TaIrGe [F-43m] was studied in PET-OMAD-S (machine-learned potential), where its longitudinal speed of sound in a polycrystal equals 4.598 km/s, its transverse speed of sound in a polycrystal equals 1.892 km/s and its elastic Debye temperature equals 244.5 K.

NiPtPd8Bi2 [C2/m] was studied in PBEsol, where its longitudinal speed of sound in a polycrystal equals 4.105 km/s, its transverse speed of sound in a polycrystal equals 1.688 km/s and its elastic Debye temperature equals 227.1 K.

ZnY3N [Pmmm] was studied in PBEsol, where its longitudinal speed of sound in a polycrystal equals 4.267 km/s, its transverse speed of sound in a polycrystal equals 2.018 km/s and its elastic Debye temperature equals 245.3 K.

Within PBEsol, Ta3NbRu6 [Amm2] is found to have a longitudinal speed of sound in a polycrystal of 5.183 km/s, a transverse speed of sound in a polycrystal of 2.434 km/s and an elastic Debye temperature of 328.2 K.

AuCuSi [F-43m] was studied in SevenNet-l3i5 (machine-learned potential), where its longitudinal speed of sound in a polycrystal equals 4.181 km/s, its transverse speed of sound in a polycrystal equals 1.660 km/s and its elastic Debye temperature equals 221.9 K.

Within PBEsol, La4O4BrClI2 [I4mm] (remark: doubtful: it relaxed to a cell whose proportions differ from the given one's by over 8%) is found to have a longitudinal speed of sound in a polycrystal of 3.371 km/s, a transverse speed of sound in a polycrystal of 2.043 km/s and an elastic Debye temperature of 237.4 K.

Within PBEsol, Eu2Cu2In [Immm] is found to have a longitudinal speed of sound in a polycrystal of 3.303 km/s, a transverse speed of sound in a polycrystal of 1.752 km/s and an elastic Debye temperature of 207.5 K.

Within SevenNet-0+D3(BJ) (machine-learned potential), AlGa3PAs2Sb [P1] is found to have a longitudinal speed of sound in a polycrystal of 4.543 km/s, a transverse speed of sound in a polycrystal of 2.274 km/s and an elastic Debye temperature of 265.9 K.

Within PBEsol, ordered ScSe0.75S0.25 [Pm-3m] is found to have a longitudinal speed of sound in a polycrystal of 5.654 km/s, a transverse speed of sound in a polycrystal of 3.070 km/s and an elastic Debye temperature of 382.0 K.

Within PBEsol, Ta2MoCN2 [Pm] is found to have a longitudinal speed of sound in a polycrystal of 6.642 km/s, a transverse speed of sound in a polycrystal of 3.733 km/s and an elastic Debye temperature of 553.9 K.

Within PET-OMat-S (machine-learned potential), ScNiAs [F-43m] is found to have a longitudinal speed of sound in a polycrystal of 5.836 km/s, a transverse speed of sound in a polycrystal of 3.501 km/s and an elastic Debye temperature of 453.0 K.

Within PBEsol, InGaAl3P5 [Imm2] is found to have a longitudinal speed of sound in a polycrystal of 6.538 km/s, a transverse speed of sound in a polycrystal of 3.638 km/s and an elastic Debye temperature of 435.2 K.